{"formula": "MnCo2Zn4", "sg": "R-3m", "xc": "PBEsol+SOC", "net moment [μB per atom]": 0.61}
{"formula": "SnGe13", "sg": "I-4m2", "xc": "PBEsol", "bulk modulus [GPa]": 64}
{"formula": "Pd5Sn", "sg": "C2/m", "case": "-3% biaxial strain in the (010) plane", "xc": "r2SCAN", "remark": "without LO-TO splitting", "top optical phonon [cm⁻¹]": 223}
{"formula": "Pb3W2N6", "sg": "I4/mmm", "xc": "r2SCAN", "volume [Å³ per atom]": 15.5}
{"formula": "PtAlPb", "sg": "F-43m", "xc": "PBEsol", "remark": "without LO-TO splitting", "top optical phonon [cm⁻¹]": 194}
{"formula": "CsLiTeBr6", "sg": "P312", "xc": "LDA", "volume [Å³ per atom]": 35.4}
{"formula": "epsilon-In2S3", "case": "at 4 GPa", "xc": "r2SCAN", "lowest optical phonon at the zone centre (negative if imaginary) [cm⁻¹]": 66.71}
{"formula": "cubic GaSb", "case": "+2.4% shear strain between [001] and [110]", "xc": "r2SCAN", "lowest optical phonon at the zone centre (negative if imaginary) [cm⁻¹]": 220.0}
{"formula": "Pb5SnTe6", "sg": "C2/m", "case": "+0.75% biaxial strain in the (100) plane", "xc": "PBEsol", "volume [Å³ per atom]": 33.3}
{"formula": "FrCsAt2", "sg": "P4/mmm", "xc": "PET-MAD-S 1.6 (machine-learned potential)", "volume [Å³ per atom]": 58.6}
{"formula": "Cr7Al2", "sg": "P-3m1", "xc": "PET-OMat-S (machine-learned potential)", "lowest optical phonon at the zone centre (negative if imaginary) [cm⁻¹]": 150.0}
{"formula": "Ca2Ru", "sg": "Fm-3m", "xc": "PET-OMAD-S (machine-learned potential)", "remark": "without LO-TO splitting", "top optical phonon [cm⁻¹]": 188}
{"formula": "Nb5Mo3", "sg": "P4/mmm", "xc": "HSE06", "volume [Å³ per atom]": 16.8}
{"formula": "BaO", "sg": "F-43m", "expt.": "BaO (Fm-3m): formation enthalpy = -553.5 kJ/mol, or -2.868 eV/atom", "xc": "r²SCAN+D3(BJ)-ATM", "energy of formation [eV per atom]": -2.70}
{"formula": "rhombohedral ZnIn2S4", "sg": "R3m", "case": "+1.5% biaxial strain in the (0001) plane, other dimensions held", "xc": "HSE06+D3", "remark": "without LO-TO splitting", "top optical phonon [cm⁻¹]": 374}
{"formula": "CuAsS", "sg": "P-3m1", "case": "-2.4% biaxial strain in the (10-10) plane", "xc": "HISS", "density of states within about 0.2 eV of the Fermi level [states/eV per atom]": 0.163, "energy relative to the unstrained cell [meV/atom]": 8.027, "mean in-plane stress, positive in tension [GPa]": -3.058}
{"formula": "ZnNbF6", "sg": "P312", "xc": "r2SCAN", "lattice constant a [Å]": 4.958, "lattice constant c [Å]": 4.796, "density [g/cm³]": 4.428, "mean distance to the nearest neighbour [Å]": 1.990, "shortest distance from Nb to its first shell of neighbours [Å]": 1.985, "longest distance from Nb to its first shell of neighbours [Å]": 1.985}
{"formula": "V2SbS", "sg": "R3m", "xc": "HSE06", "calculated band gap [eV]": 0.00}
{"formula": "Ba3Sc4O9", "sg": "R-3", "case": "+1.5% biaxial strain in the (11-20) plane", "xc": "PET-MAD-S 1.6 (machine-learned potential)", "energy relative to the unstrained cell [meV/atom]": 5.216, "mean in-plane stress, positive in tension [GPa]": 3.760}
{"formula": "AlB2N2P", "sg": "I-4m2", "xc": "vdW-DF3-opt1", "energy of formation [eV per atom]": -0.75}
{"formula": "TaCu2Al3", "sg": "P4/mmm", "case": "on the lattice of TaCu2Zn3", "xc": "LDA", "density of states within about 0.2 eV of the Fermi level [states/eV per atom]": 0.353}
{"formula": "MgLa2", "sg": "Cmcm", "case": "-1% biaxial strain in the (001) plane", "xc": "SevenNet-l3i5 (machine-learned potential)", "energy relative to the unstrained cell [meV/atom]": 1.109, "mean in-plane stress, positive in tension [GPa]": -0.540}
{"formula": "GaAl2As3", "sg": "Imm2", "case": "at 1 GPa", "xc": "HSE06", "calculated smallest direct gap [eV]": 2.424}
{"formula": "Ti4Co2Al3Ga3", "sg": "I4/mmm", "xc": "r2SCAN", "density [g/cm³]": 5.794, "mean distance to the nearest neighbour [Å]": 2.616, "lattice constant a [Å]": 4.002, "lattice constant c [Å]": 21.45, "mean distance from Al to its 4 nearest neighbours [Å]": 2.562, "mean distance from Ga to its 4 nearest neighbours [Å]": 2.591}